First-principles data

formula & symmetry & case & method & remark & surface energy per unit area [J/m^2] \\
\hline
Cr2MoN4Nb & P3m1 & (11-20) face, t_film = 4.2 Å & r2SCAN & - & 2.58 \\
CaCu4Mg2 & I4/mmm & (100) face, t_film = 6.6 Å & PBEsol & - & 1.30 \\
CdZn2Te3 & Imm2 & (010) surface, 6.6 Å film & HISS & doubtful: it includes the strain energy of another functional's geometry & 0.32 \\
paolovite (Pd2Sn) & - & (010) face, t_film = 8.7 Å & r2SCAN & - & 1.20 \\
NaP (sodium monophosphide) & P2_12_12_1 & (001) face, t_film = 10.0 Å & r²SCAN+rVV10 & doubtful: it includes the strain energy of another functional's geometry & 0.44 \\
BaBiCdPSr & Cmc2_1 & (100) face, t_film = 6.9 Å & PET-OMat-S (machine-learned potential) & - & 0.54 \\
O6PbRaTe & P312 & (11-20) face, t_film = 11.0 Å & HSE06 & - & 0.84 \\
AlCo2Ti & Imm2 & (100) face, t_film = 9.2 Å & PBEsol & doubtful: a missing or small moment may come from starting with too little spin, or none & 2.67 \\